DFT results

Q: What does DFT (PBEsol) give for CdLaAu2Zn2 (space group P-3m1) (remark: doubtful: it relaxed to a cell whose proportions differ from the given one's by over 8%)?
A: The bulk modulus K is 92 GPa.

Q: What does PBEsol+SOC give for Fe2Pt6CuAg (space group Cm)?
A: The calculated Eg is 0.00 eV.

Q: What does HSE06 hybrid DFT give for Al₂MgSe₄ (space group P4̄2m, #111) (atomic ordering with P4̄2m symmetry)?
A: The a-axis length is 5.454 Å, the unit cell dimension c is 5.946 Å, the calculated density is 3.700 g/cm3 and the mean nearest-neighbour (NN) spacing is 2.431 Å.

Q: What does HSE06 hybrid DFT give for Co₃FeSi₂ (space group C2/m, #12) (P = 7.5 GPa) (remark: doubtful)?
A: The average volume per atom is 10.6 Å³/atom.

Q: What does MACE-MPA-0 (machine-learned potential) give for ZnIr₃Cr₂ (space group P4/mmm, #123)?
A: The average volume per atom is 13.5 Å³/atom.

Task: estimate the r2SCAN meta-GGA result for Au₄Nb (space group I4/mmm, #139).
Answer: electronic density of states near the Fermi level (within about 0.2 eV) 0.467 states/eV per atom

Q: What does PET-OMat-S (machine-learned potential) give for Pt₂Nb (space group Fd3̄m, #227)?
A: The G_Hill is 102.2 GPa, the VRH-averaged elastic modulus E is 267.6 GPa, the C11 is 326.2 GPa, the C12 is 187.6 GPa, the C44 is 132.6 GPa and the polycrystalline Poisson's ratio ν (Hill average) is 0.309.

Q: What does rSCAN give for AlGa₂In₃P₆ (space group Pm, #6) (under +2.25% shear between [010] and [100])?
A: The hole eff. mass (directional harmonic avg.) is 0.252 m_0.